DFT results

CdPb2SSe2 [#36] was studied in PET-MAD-S 1.6 (machine-learned potential), where its E_form equals -0.68 eV atom⁻¹.

Within r²SCAN, NaIn2GaCl4 [#10] is found to have an E_form of -1.13 eV atom⁻¹.

Within r²SCAN, InAl2P2As [Imm2] is found to have an E_form of -0.59 eV atom⁻¹.

Within r²SCAN+D3(BJ), mercury selenide [#136] (remark: doubtful: it includes the strain energy of another functional's geometry) is found to have an E_form of -0.22 eV atom⁻¹. As measured, HgSe (sphalerite, F-43m) has a formation enthalpy of -58.6 kJ/mol.

Mg5SSe4 [Immm] was studied in PET-OMAD-S (machine-learned potential), where its E_form equals -1.30 eV atom⁻¹.

Ag2In3 [#164] was studied in GGA-PBEsol, where its E_form equals 0.00 eV atom⁻¹.

AgNaSn2Cl6 [#146] was studied in AM05 (remark: doubtful: it includes the strain energy of another functional's geometry), where its E_form equals -1.00 eV atom⁻¹.

WRh3 [#221] was studied in PET-OMat-S (machine-learned potential), where its E_form equals -0.24 eV atom⁻¹.

Within PET-OMat-S (machine-learned potential), La3YS8 [P1] is found to have an E_form of -1.81 eV atom⁻¹.

Within HSE, Ti2VMoC4 [P2/m] (remark: doubtful: it includes the strain energy of another functional's geometry) is found to have an E_form of -0.66 eV atom⁻¹.

MgLu2HfO6 [R-3] was studied in WC (remark: doubtful: it includes the strain energy of another functional's geometry), where its E_form equals -3.41 eV atom⁻¹.

Mo4Al3 [P6/mmm] was studied in TM, where its E_form equals -0.14 eV atom⁻¹.

HgSb2S2Cl2 [#12] was studied in PBEsol+D3 (remark: doubtful: it includes the strain energy of another functional's geometry), where its E_form equals -0.50 eV atom⁻¹.

CaRhCl6 [R-3m] was studied in SevenNet-l3i5 (machine-learned potential) (remark: doubtful: it relaxed to a cell whose proportions differ from the given one's by over 8%), where its E_form equals -1.18 eV atom⁻¹.

Zn2PBr [#122] was studied in optPBE-vdW, where its E_form equals -0.60 eV atom⁻¹.

Within HSE, KYSe2 [#160] (remark: doubtful: it includes the strain energy of another functional's geometry) is found to have an E_form of -1.97 eV atom⁻¹.

Within HSE, Ba5SrS2Se4 [#12] is found to have an E_form of -2.28 eV atom⁻¹.

Within GGA-PBEsol, Ba4MgSe5 [#166] is found to have an E_form of -1.85 eV atom⁻¹.

Within GGA-PBEsol, NaLiSnF6 [#149] is found to have an E_form of -2.71 eV atom⁻¹.

Within GGA-PBEsol, Mg2CdZn3O6 [#156] is found to have an E_form of -1.76 eV atom⁻¹.

Within optB88-vdW, Ca2ZnO3 [#12] (remark: doubtful: it includes the strain energy of another functional's geometry) is found to have an E_form of -2.72 eV atom⁻¹.

Sc3S4 [#12] was studied in SevenNet-l3i5 (machine-learned potential), where its E_form equals -1.96 eV atom⁻¹.

Within OFR2, Sr3Li2Mg2P4 [#164] is found to have an E_form of -1.06 eV atom⁻¹.

Ag2SnH6 [#225] was studied in GGA-PBEsol, where its E_form equals 0.75 eV atom⁻¹.